Simulation summary

* Ag$_3$Zn$_{13}$ (Amm2, orthorhombic): r2SCAN unscreened Drude plasma frequency ħω_p 7.91 eV, lowest principal unscreened plasma frequency 7.68 eV, energy of the lowest-lying plasmon 11.16 eV, −ε′/ε″ (633 nm) 2.3, fraction of incident sunlight absorbed by an opaque specimen 13 %, T$_{lum}$ (film thickness 10 nm) 19 %